r2SCAN gives AgMn5Ge4 in No. 11 a volumetric mass density of 6.84 g/cm³, an energy above the convex hull of competing phases of 141 meV atom⁻¹, a cohesive energy per atom of 3.47 eV atom⁻¹ and a DOS at E_F of 0.45 per eV per atom.
r2SCAN gives MnFeHfN3 in Pm a V/N of 12 A^3/atom.